Simulation summary

Task: estimate the r2SCAN+rVV10 result for the reaction Zn-O-H* + TiCl4 → Zn-O-TiCl3* + HCl (next cycle's ligand exchange; following O-H* + ZnMe2 → O-ZnMe* + CH4 and then O-ZnMe* + H2O → O-Zn(OH)* + CH4; the grafted Zn is bonded to one O and one OH of the surface) on α-cristobalite SiO2(101) at a hydroxyl coverage of 4.9 nm⁻² (one OH per silanol Si) (calculated in a cell of 1.63 square nanometers) (remark: other bonds change too).
Answer: zero-point correction to the activation barrier (from the start of the path) -0.05 eV, zero-point energy of the transition state relative to that of the isolated reactants -0.04 eV and ZPE correction to the reaction energy from separated reactants to separated products -0.12 eV